Calculated properties

crystal  space group  method  density of states within about 0.2 eV of the Fermi energy [states/eV per atom]
Zn3CuSc3Si2  P-62m  BEEF-vdW  0.296